Computed values

According to TASK, a near-interface V_Ga at Al2SiO5/GaN(0001) (4.1 Å into the GaN from interface 2 (N-face (000-1) GaN against Al2SiO5), site bonded to 4 N) (remark: one site in one model; a metastable level in HSE06; the same calculation in HSE06 missed its lab check) has a Fermi level position above the GaN VBM where the stable charge state changes between +1 and 0 of 0.43 eV.
At the PBEsol on rescaled r2SCAN geometries level, F trapped at a vacancy of P in molybdenum phosphide (MoP) (P-6m2) (remark: not checked against measurements) shows a log₁₀ cv for 50% F trapping at 100 °C (cv in vacancies per host atom) of -41.5, a log₁₀ cv for 50% F trapping at 400 °C (cv in vacancies per host atom) of -23.6 and a log₁₀ cv for 50% F trapping at 800 °C (cv in vacancies per host atom) of -15.3.
At the r2SCAN+rVV10 level, the band of the Mo-O stretch of O bonded to Mo and Ru (one mode per cell) at the reacting site after the step MoO2Cl2 → MoO2Cl* + Cl* on Ru(0001), with a quarter layer of O in hcp hollows (2×2) (supercell cross-section 1.0 nm²) (remark: the product may have lower forms) shows an average length of the stretching bonds of 1.770 Å and a longitudinal interatomic force constant (Cartesian IFC) of the bond of 30.7 eV/Å².
According to r2SCAN meta-GGA, the O vacancy next to an In dopant on a Ga site (V_O–In_Ga) in beta-gallium oxide (lowest-energy configuration for each charge state) (remark: not checked against measurements) has a lowest principal value of the force dipole tensor at defect charge q = 0 (positive when it dilates the crystal) of -1.3 eV, a P2 (q = 0), elastic dipole tensor eigenvalue with P1 ≤ P2 ≤ P3 (positive for expansion) of 5.5 eV and a highest principal component of the elastic dipole tensor, P_max (charge state 0, positive for expansion of the host) of 6.3 eV.